{"compound": "a-InGaZnO₄ cooled at a rate of 3 × 10¹² K/s", "system": "In atom (bonded to 5 O; 3.67 Å from the defect) at interstitial H (charge +1; as a hydroxyl; nearest metals Zn at 2.4 Å, Zn at 2.5 Å, In at 2.6 Å, In at 2.8 Å and Ga at 3.3 Å)", "method": "r²SCAN", "remark": "not checked against measurements; a learned potential made the glass; without the cell's charged background, about 0.2 eV higher per unit of positive charge; with the core hole its sign may differ", "initial-state In 1s binding-energy shift (relative to its element's mean in the defect-free film) [eV]": 0.29, "initial-state In 1s binding-energy shift (relative to the same atom without the defect) [eV]": 0.10}